[transition-state theory on r2SCAN+rVV10 (no better than guessing on published processes)] bare Ru(0001) as against amorphous HfO₂ with 6.7 × 10¹⁴ OH/cm², initial uptake of HfCl4 after the inhibitor iodoethane (100 Pa; a layer with a one-molecule gap in each cell wherever it stays), at 10 Pa precursor (remark: this method missed its lab check on sticking probabilities; first steps on ideal surfaces, not a film's selectivity; one patch of a glass that a learned potential made; this approach missed its lab check on selectivity; uptake on HfO2 may be too high; uptake on Ru(0001) may be too high): log10 uptake rate on Ru(0001) minus log10 uptake rate on HfO₂ at 150 °C = 0.0, log10 uptake rate on Ru(0001) minus log10 uptake rate on HfO₂ at 250 °C = 0.0, log10 uptake rate on Ru(0001) minus log10 uptake rate on HfO₂ at 350 °C = 0.0